DFT results

Calculations on In4Al2PAs5 (space group P3m1, No. 156) with GGA-PBEsol yield a bulk modulus K of 62 GPa.

With PET-OMat-S (machine-learned potential), we obtain for Ge4SSeTe2 (space group R3m, No. 160) a bulk modulus K of 33 GPa.

Calculations on Mo4Al (space group I4/m, No. 87) with GGA-PBEsol yield a bulk modulus K of 237 GPa.

With GGA-PBEsol, we obtain for LiAgPtSn (space group F-43m) a bulk modulus K of 115 GPa.